First-principles data

Q: What does PBEsol+U give for Y3VO6 [R-3]?
A: The maximum local spin moment is 1.871 Bohr magnetons.

Q: What does DFT-PBEsol give for a VO(100) slab [P4/nmm] (film thickness 9.8 Å)?
A: The electron work function is 3.40 eV.

Task: estimate the DFT-HSE06 result for Ni3CuAl6 [P3m1].
Answer: single-crystal elastic constant C33 279.9 GPa, single-crystal elastic constant C44 95.86 GPa and Voigt-Reuss-Hill Poisson ratio ν_VRH 0.220

Q: What does optB88-vdW give for a La2RuPd(110) slab [Fm-3m] (film thickness 10.1 Å)?
A: The electron work function is 3.09 eV.